Simulation summary

[DFT-HSE06] interstitial hydrogen near the SiO2/Si(111) heterointerface, amorphous SiO2 layer, 5.2 Å away from interface 1, bonded to 1 hydrogen atom(s) when the charge is +1 and 1 when it is -1 (remark: one site in one model; its rebonding leaves an atom further out short of a bond; the defect moves or rebonds away from this site; this method missed its lab check): Et − Ev (+1/0), Si = 0.26 eV, trap level depth Ec − Et for the +1/0 transition, relative to Ec of silicon = 0.87 eV, trap energy ET − EV for the +1/0 transition, with respect to the a-SiO2 valence band = 3.82 eV, Ec − E(+1/0), amorphous SiO2 = 3.66 eV, Et − Ev (0/-1), Si = 0.96 eV, trap level depth Ec − Et for the 0/-1 transition, relative to Ec of silicon = 0.17 eV